Within r²SCAN+rVV10, AlN(0001) with three F for every four top Al atoms, after adsorption of 4.0 HF per nm² (1.00 nm² cell) (remark: a rebuilt layer, which a real surface needn't reach; the polar slab has an unscreened field) is found to have an average Bader atomic charge before the modification, for lifted surface N bonded to 3 of the added H of -2.46 e, a mean Bader charge on the modified surface, lifted N bonded to 3 added H of -1.34 e, a mean bond length before surface treatment for the retained back bonds to aluminum of a lifted surface nitrogen atom binding 3 added H of 1.910 Å and a mean intact N–Al back-bond length after modification for a raised surface N atom bound to 3 added H of 1.955 Å.
Within HSE06, near-interface Si dangling bond (back bonds: 2 Si, 1 O) in HfSiO₄ on Si(001) (0.6 Å into the Si from interface 2, the lower (001) face of Si against HfSiO4, total charge 0, reaction: Si-Cl + H2O → Si-OH + HCl) (remark: one path at one site in one model; more than one step, with one saddle converged; not checked against measurements) is found to have a backward barrier of 0.17 eV.
Interstitial tungsten in wurtzite GaN (charge +1, spin 1/2, about Cs symmetry, nucleus: Ga with 4 N at 1.89 to 1.98 Å and 1 W at 2.57 Å, 2.57 Å from the atom with the most spin) was studied in r²SCAN on HSE06 geometries, where its ⁶⁹Ga quadrupole coupling constant equals -27.3 MHz and its site spin magnetisation (Voronoi-cell integration) equals 0.010 electrons.
the reaction of SnH₃Cl with H₂ to form SnH₄ and HCl in the gas phase was studied in ωB97X-D3(BJ), where its reacting Sn-Cl bond length in reactant 1 equals 2.32 Å, its Sn-Cl Mayer BO (reacting bond, reactant 1) equals 0.94, its Hirshfeld partial charge on the Sn atom of the first reactant equals 0.45 e, its hydrogen-hydrogen internuclear separation in the reacting bond of the second reactant equals 0.76 Å and its H-H Mayer bond order (reacting bond, second reactant) equals 1.00.
Within DD-PBE0 on HSE06 geometries, the aluminum–gallium complex (Al(Zr)–Ga(Zr)) in m-ZrO₂ (charge -1, spin 1/2, about C1 symmetry) (remark: this charge is never the stable one) is found to have a spin population summed over all Al atoms of -0.01 electrons, a spin population summed over all Ga atoms of 0.00 electrons, a spin population summed over all O atoms of 1.02 electrons and a spin population summed over all Zr atoms of -0.01 electrons.
Within ωB97M-V//r²SCAN+rVV10, the reaction Sc* + 3 F* + SiBr4(g) → Sc vacancy + ScF2Br(g) + SiFBr3(g) at a top Sc atom (originally bonded to 6 F) on six-coordinated surface site of ScF₃(100) (1.62 nm² cell) (remark: r2SCAN+rVV10 missed its lab check on which materials etch; includes a rearrangement of the surface; the vacancy's form may be peculiar to r2SCAN+rVV10) is found to have an overall reaction energy, normalized per atom removed of 4.13 eV.
one Ni adatom at the triangular-microfaceted B step of the Rh(111) surface was studied in transition-state theory on r²SCAN+rVV10 with PBEsol's prefactor (remark: this method missed its lab check on barriers; the slab's magnetism may be an artefact), where its intralayer hop rate per path on the terrace, 25 °C equals 2.2e+09 s⁻¹, its intralayer hop rate per path on the terrace, 100 °C equals 8.9e+09 s⁻¹, its intralayer hop rate per path on the terrace, 250 °C equals 4.5e+10 s⁻¹ and its intralayer hop rate per path on the terrace, 400 °C equals 1.1e+11 s⁻¹.
A substitutional magnesium impurity at the niobium site in NbSi₂ in P6₂22 (rich limits set by the pure elements or spontaneous vacancies, ignoring other compounds) was studied in PBEsol on r²SCAN geometries (remark: not checked against measurements), where its defect formation energy of dissolved Mg, Nb-rich chemical potentials, bulk Mg reference equals 2.86 eV and its defect formation energy of dissolved Mg, Si-rich chemical potentials, bulk Mg reference equals 0.88 eV.
Ga interstitial near the amorphous HfO₂/amorphous In₃GaZn₂O₈ interface (3.5 Å into the amorphous HfO2 from interface 1, bonded to 5 O at charge +3, bonded to 1 Hf + 3 O at charge +1) was studied in HSE06 (remark: one site in one model), where its integrated spin density in charge state +2 equals 1 μB, its length of the shortest bond formed by the Ga atom, with O, charge state +2 equals 1.953 Å, its IAO partial charge on Ga (charge state +2) equals 0.65 e and its peak single-atom spin from Hirshfeld population analysis, on Ga, in the +2 charge state equals 0.39 μB.
antipolar orthorhombic (Pbca) Hf0.5Zr0.5O2 with Ba on 3.12% of the cation sites and compensating vacancies on 1.56% of the O sites (clamped to the polar phase's (001) plane at -3% biaxial strain, in its own lowest orientation, one quasi-random Zr16Hf15BaO63 cell) was studied in r²SCAN+rVV10, where its effective coordination number of barium equals 7.1, its mean bond length at Ba sites equals 2.614 Å, its effective coordination number of hafnium equals 6.7, its mean bond length at Hf sites equals 2.122 Å, its effective coordination number of zirconium equals 6.7 and its mean bond length at Zr sites equals 2.140 Å.
vacancy-compensated La-doped Pca2₁ HfO₂, La on 6.25% of cation sites and vacancies on 1.56% of O sites (clamped to the polar phase's (111) plane at -2% biaxial strain, in its own lowest orientation, one quasi-random Hf30La2O63 cell) was studied in LDA (remark: not checked against measurements), where its relative energy (polar Pca2_1 film = 0) equals 0.2 meV per formula unit.
Within HSE06 ΔSCF on r²SCAN geometries, the arsenic–sulfur complex (As(Ga)–S(As)) in zinc blende GaAs in F4̄3m (charge +1, atom: As with 3 As at 2.48 to 2.49 Å and 1 S at 3.05 Å, part of the defect) (remark: such values missed their lab check; one k-point can split like atoms by about 0.3 eV) is found to have an As 3d binding energy shift with respect to the pristine bulk of 1.18 eV.
lateral Ta diffusion within the coincidence-lattice interface of Rh(111) on N-terminated TiN(111) (matched at 16:13 surface cells, rotated by 13.9°, TiN strained by -0.4% and -0.4%) was studied in RPBE (remark: the same calculation in r2SCAN missed its lab check; an idealized interface), where its relative energy of substitutional Ta, referenced to the most stable Ta state there equals 0.00 eV and its substitutional tantalum–rhodium vacancy pair energy relative to the most stable tantalum state there equals 0.29 eV.
NiHCl* + H* → NiCl* + H₂* on Al-terminated NiAl(100) was studied in rev-vdW-DF2 (remark: this method puts whole depositions too far uphill), where its reaction energy with each species adsorbed separately equals 1.19 eV.
the conversion of H₂O₂ and Si(OH)₃(SiH₂PH₂) to H₂O and Si(OH)₃(OSiH₂PH₂) in an aqueous medium (undissociated molecules at 1 mol/L in pure water, no explicit solvent) was studied in ωB97M-V/C-PCM//B3LYP-D4 (remark: checked against only a few measurements), where its G(products) − G(reactants) at 25 °C equals -552.2 kJ mol⁻¹.
An O atom (bonded to 4 La at 2.25 to 3.14 Å; 6.3 Å from the defect's centre; 4.9 Å into the amorphous La2O3 from the other interface) at an O vacancy (charge +1; spin moment 1 μB; 3.5 Å into the amorphous La2O3 from the interface) in a stack of a-La₂O₃ on a-HfO₂ was studied in r²SCAN ΔSCF on HSE06 geometries (remark: atoms' shifts narrowly missed their lab check; one small model of the interface; the mean of any spin-split line), where its O 1s chemical shift from the average binding energy in the bulk-like region of the amorphous La₂O₃ in the absence of the defect equals -0.11 eV.
Within LC-ωPBE-D3(BJ)/SMD//B3LYP-D4, the reaction Si(SiH₃)(OH)₂-SiH₃ + H2O (Si-Si cleavage, aqueous, Si cluster model) (2 further explicit waters, in pure water, direct path with no adduct) (remark: this method missed its lab check) is found to have a ΔG of the reactant complex vs. separated reactants (25 °C) of 11.6 kJ mol⁻¹, a Gibbs free energy of the first transition state (Si-O bond formation and Si-Si bond cleavage) relative to the separated reactants at 25 °C of 111.3 kJ mol⁻¹, a free energy at 25 °C of the bond-cleaved intermediate with a new group on the centre, relative to the isolated reactants of 100.8 kJ mol⁻¹, a ΔG(separated reactants → TS2) at 25 °C (H transfer) of 102.2 kJ mol⁻¹ and a product-complex free energy at 25 °C, referenced to the free reactants of -84.0 kJ mol⁻¹.
Within rev-vdW-DF2, the band of the Si-O stretch of OH bonded to Si (2 modes per cell) at the reacting site before the step O-H* + HfCl4 → O-HfCl3* + HCl on α-quartz SiO₂(0001), geminal silanol density 9.7 nm⁻² (1.4 nm² cell) (remark: not checked against measurements) is found to have an IR intensity per cell from the dynamic dipole normal to the surface of 94 km/mol.
Within DD-PBE0 on HSE06 geometries, the nitrogen–vacancy complex (N(O)–V(Mg)) in periclase (MgO) (charge +1, spin 1, about Cs symmetry, nucleus: O with 1 N at 1.30 Å and 4 Mg at 2.16 to 2.45 Å, 1.3 Å from the atom with the most spin) is found to have an isotropic ¹⁷O HFCC of -20.6 MHz, an electron–nuclear dipolar coupling constant T for ¹⁷O (A∥ = A_iso + 2T) of 16.4 MHz, a ¹⁷O quadrupolar coupling constant C_Q of -10.1 MHz and a site spin magnetisation (Voronoi-cell integration) of 0.349 electrons.
Within r2SCAN, Se on F's site in α-AlF3 in R-3c is found to have a d_min(Se–F), q = +5 of 1.69 Å, a displacement of Se from the lattice site in charge state +5 of 0.97 Å, a d_min(Se–F), q = +4 of 1.75 Å, a displacement of Se from the lattice site in charge state +4 of 1.50 Å, a d_min(Se–F), q = +3 of 1.81 Å and a displacement of Se from the lattice site in charge state +3 of 1.50 Å.
Within r²SCAN+rVV10, the etch step (*Ge)2(*GeF)GeF + F(g) → (*Ge)2GeF2 + *GeF• (F• breaking the Ge-Ge dimer bond) on Ge(100)-(2×1) surface with every surface dimer terminated by one F per atom (1.28 nm² cell) is found to have a ΔZPE of reaction (separated reactants → product) of 0.04 eV.
Within r²SCAN with semicore states, an In atom (bonded to 5 O at 2.04 to 2.29 Å) in amorphous oxide with a metal composition of In:Ga:Zn = 3:1:1 (defect-free, quenched sample 8) (remark: such values missed their lab check, which had only other elements; a learned potential made the glass) is found to have a ¹¹⁵In NQCC (C_Q) of -224 MHz.
Within PBEsol, a substitutional niobium impurity at the silicon site in 4H-SiC (4H polytype, quasi-cubic (k) Si site, charge -1, 2 unpaired electrons) (remark: rough, as its electronic state depends on the k-points) is found to have a distance between Nb and its 3 nearest C neighbours of 2.05 Å and a d(Nb–C) for the 4th nearest C atom of 2.21 Å.
Within PBEsol ΔSCF on HSE06 geometries, a Hf atom (bonded to 5 O at 1.96 to 2.17 Å; 6.1 Å from the defect's centre; 1.2 Å into the monoclinic HfO2 from the interface) at an O vacancy with added 2 H (charge +4; 0.5 Å into the amorphous SiO2 from the interface) in a stack of m-phase HfO₂(001) on an amorphous SiO₂ layer (remark: atoms' shifts narrowly missed their lab check; one small model of the interface; atoms move off their sites; the passivant doesn't stay bonded at the defect; a final state kept from drawing electrons into an empty level; the frozen core made Hf's shifts 21% too large in test molecules) is found to have a Hf 4f core-level shift (CLS) referenced to the same atom in the defect-free cell of 0.92 eV, a Hf 4f ΔBE, initial-state part (with defect minus without, same atom) of 0.94 eV and a ΔE_B^final(Hf 4f), screening term only, vs. the same atom without the defect of -0.02 eV.